Computed values

crystal & system & functional & result \\
\hline
second saddle point on the path by which water, aided by NH$_{3}$, cleaves the Ge–Si bond of the SiGe model compound GeH(SiH$_{3}$)(OH)-SiH$_{3}$ in aqueous solution & 3 further explicit waters, etchant at 1 mol/L, associative path; at this point: Ge-Si breaks & B3LYP-D4/C-PCM & Ge–Si(leaving group) distance 3.481 Å; unsigned wavenumber of the imaginary mode 34 cm^-1 \\
gaseous In(NH2)3 & name: triamidoindium & G0W0@ωB97X-D3(BJ)//ωB97X-D3(BJ) & binding energy of occupied level 1 counted down from the HOMO, degenerate levels counted once 9.1 eV \\